Calculated properties

crystal, symmetry, case, method, result
trigonal CsSb3Te2, "P-3m1, trigonal", -, r2SCAN+rVV10 with independent particles and HSE06's gap, independent-particle electronic dielectric constant 37.28; polarization-dependent absorption edge shift 0.34 eV; photovoltaic efficiency limit for an absorber thickness of 30 nm 14.7 %; absorption coefficient at 589 nm 107.27 per μm
NaCuS, P-6m2, -, r2SCAN+rVV10 with independent particles and HSE06's gap, independent-particle electronic dielectric constant 5.89; polarization-dependent absorption edge shift 2.16 eV; photovoltaic efficiency limit for an absorber thickness of 500 nm 27.6 %; absorption coefficient at 589 nm 6.58 per μm
CsCaTaO4, R-3, "gap: HSE06, wavelength: 589, thickness: 500", r2SCAN with independent particles and HSE06's gap, independent-particle electronic dielectric constant 2.87
monoclinic CsBr4Cl, "P21/m, monoclinic", -, r2SCAN+rVV10 with independent particles and HSE06's gap, independent-particle electronic dielectric constant 4.40; Abbe value 8.7; polarization-dependent absorption edge shift 1.45 eV; photovoltaic efficiency limit for an absorber thickness of 500 nm 1.8 %; absorption coefficient at 589 nm 0.00 per μm
monoclinic LuBO3, "C2/m, monoclinic", "gap: HSE06, wavelength: 400, thickness: 500", r2SCAN with independent particles and HSE06's gap, independent-particle electronic dielectric constant 2.98
rhombohedral RbPt2S3, "R-3m, rhombohedral", -, r2SCAN+rVV10 with independent particles and r2SCAN+rVV10's gap, independent-particle electronic dielectric constant 8.51; polarization-dependent absorption edge shift 0.12 eV
Ba2AuInO5, P4/mmm, -, r2SCAN+rVV10 with independent particles and HSE06's gap, independent-particle electronic dielectric constant 4.70; polarization-dependent absorption edge shift 0.17 eV; photovoltaic efficiency limit for an absorber thickness of 500 nm 4.7 %; absorption coefficient at 589 nm 0.00 per μm
NaSr4B3N6, Im-3m, "gap: HSE06, wavelength: 589, thickness: 500", r2SCAN with independent particles and HSE06's gap, independent-particle electronic dielectric constant 3.84
chalcopyrite LiInTe2, -, -, r2SCAN+rVV10 with independent particles and r2SCAN+rVV10's gap, independent-particle electronic dielectric constant 7.02; polarization-dependent absorption edge shift 0.08 eV
orthorhombic K2O, "Pnma, orthorhombic", -, r2SCAN with independent particles and HSE06's gap, independent-particle electronic dielectric constant 2.96; Abbe value 23.1; polarization-dependent absorption edge shift 0.16 eV; absorption coefficient at 589 nm 0.00 per μm
monoclinic Ba(SCN)2, "C2/c, monoclinic", "gap: HSE06, wavelength: 589, thickness: 500", r2SCAN with independent particles and HSE06's gap, independent-particle electronic dielectric constant 3.58
orthorhombic Rb3SnP3S8, "Cmcm, orthorhombic", -, r2SCAN with independent particles and HSE06's gap, independent-particle electronic dielectric constant 4.92; polarization-dependent absorption edge shift 0.38 eV; photovoltaic efficiency limit for an absorber thickness of 500 nm 9.6 %; absorption coefficient at 589 nm 0.00 per μm